Calculated properties

monoclinic W4Y5LaSb2O24 (P2, no. 3) by r2SCAN → K0 122 GPa
orthorhombic ZnBeP4 (Pbca, no. 61) by r2SCAN → crystal density 3.08 g cm⁻³, E_compound − E_competing phases -11 meV atom⁻¹, atomisation energy per atom 3.51 eV/atom
Ag2MgSnS4 (I-4) by r2SCAN+rVV10 → volume 23.6 Å^3/atom
monoclinic AgPbZn2As3O12 (C2/c, no. 15), neutral Zn monovacancy (V_Zn) by r2SCAN (remark: unsure) → change in net spin moment caused by a single vacancy 0.00 μB
orthorhombic ZnMg2Te3 (Imm2, no. 44) by HSE06 with spin-orbit coupling where it matters, at 300 K → hole density-of-states effective mass (HSE06) 0.94 m0
monoclinic VZnBiCaO6 (P21, no. 4) by HSE06 → calculated electronic band gap 3.01 eV
orthorhombic CoFeSc (Imma, no. 74) by r2SCAN → maximum local moment m_max 2.65 μB, saturation magnetic polarisation Js 0.84 T, magnitude of the spin polarisation of the Fermi-level density of states 32 %, energy change from FM to the most stable non-FM ordering 165 meV per magnetic atom
MnN (P63/mmc) by r2SCAN → enthalpy of formation -0.50 eV/atom
rhombohedral TiCuSe2 (R3m, no. 160) by optB86b-vdW → volume 19.0 Å^3/atom
orthorhombic VInO4, (010) face by r2SCAN → surface formation energy 0.87 J/m2
hexagonal Zr2CO (P63/mmc, no. 194) by r2SCAN → volume 12.8 Å^3/atom
rhombohedral ScMoP3O12 (R-3, no. 148), (0001) face by r2SCAN → surface formation energy 0.64 J/m2